r2SCAN+rVV10 predicts that Nb3Br8 (P-3m1) has a net magnetic moment μ of 0.0 μ_B/atom.

DFT-r2SCAN gives CoGa2Se4 (I-4) a net magnetic moment μ of 0.0 μ_B/atom.

DFT-r2SCAN gives YbRu2Si2 (I4/mmm) a net magnetic moment μ of 0.0 μ_B/atom.

DFT-r2SCAN gives SrRhTeO6 (P312) a net magnetic moment μ of 0.1 μ_B/atom.